DFT results

Within GAM, the tetragonal CaNi4Sn6 (001) surface (I-42m, No. 121) (film 4.7 angstroms in thickness) (remark: doubtful: it includes the strain energy of another functional's geometry) is found to have a surface energy σ of 0.6 J/m^2.
the monoclinic SrIn2I4 (100) surface (C2/m, No. 12) (film 6.1 angstroms in thickness) was studied in mBEEF (remark: doubtful: it includes the strain energy of another functional's geometry), where its surface energy σ equals 0.0 J/m^2.
Within r2SCAN+SOC, the orthorhombic Cu2SnS3 (010) surface (Fdd2, No. 43) (film 11.4 angstroms in thickness) (remark: doubtful: it includes the strain energy of another functional's geometry) is found to have a surface energy σ of 0.5 J/m^2.
Within SG4, the orthorhombic ordered ZrIn0.5Al0.5 (110) surface (Pmmm, No. 47) (film 7.5 angstroms in thickness) is found to have a surface energy σ of 1.6 J/m^2.
Within PET-OMAD-S (machine-learned potential), the hexagonal Ba2SrAu6 (10-10) surface (P6/mmm, No. 191) (film 14.3 angstroms in thickness) is found to have a surface energy σ of 0.7 J/m^2.
Within PET-OMat-S (machine-learned potential), the orthorhombic Li2SrAsH (100) surface (Cmcm, No. 63) (film 6.3 angstroms in thickness) is found to have a surface energy σ of 0.6 J/m^2.
the rhombohedral Bi2Se3 (0001) surface (R-3c, No. 167) (film 6.5 angstroms in thickness) was studied in MS-PBEl (remark: doubtful: it includes the strain energy of another functional's geometry), where its surface energy σ equals 0.2 J/m^2.
Within HSE, the orthorhombic PdAu (100) surface (Pmma, No. 51) (film 7.0 angstroms in thickness) (remark: doubtful: it includes the strain energy of another functional's geometry) is found to have a surface energy σ of 1.1 J/m^2.
The (100) surface of LaIr2Al2 (P4/nmm) (8.5 Å film) was studied in HSE (remark: doubtful: it includes the strain energy of another functional's geometry), where its surface energy σ equals 1.7 J/m^2.
Within HISS, the tetragonal EuAgSeF (101) surface (P4/nmm, No. 129) (film 11.1 angstroms in thickness) (remark: doubtful: it includes the strain energy of another functional's geometry) is found to have a surface energy σ of 0.6 J/m^2.
Within PET-MAD-S 1.6 (machine-learned potential), the monoclinic Ca3Ag2F8 (100) surface (P2/m, No. 10) (film 6.7 angstroms in thickness) is found to have a surface energy σ of 0.4 J/m^2.
the cubic CaRhP (001) surface (P213, No. 198) (film 6.1 angstroms in thickness) was studied in r²SCAN, where its surface energy σ equals 1.4 J/m^2.
Within r²SCAN, the (110) surface of RhPd5 (P4/mmm) (3.9 Å film) is found to have a surface energy σ of 1.9 J/m^2.
Within LDA, the δ-Cr (001) surface (film 10.7 angstroms in thickness) (remark: doubtful: it includes the strain energy of another functional's geometry) is found to have a surface energy σ of 3.9 J/m^2. In the lab, Cr (bcc, Im-3m) shows a mean surface energy of 2.2 J/m².
Within LDA, the tetragonal Rh3Pt (100) surface (I4/mmm, No. 139) (film 9.5 angstroms in thickness) (remark: doubtful: it includes the strain energy of another functional's geometry) is found to have a surface energy σ of 2.9 J/m^2.
Within HSE, the (110) surface of VRh3Ga2 (P4/mmm) (6.0 Å film) (remark: doubtful: it includes the strain energy of another functional's geometry) is found to have a surface energy σ of 1.9 J/m^2.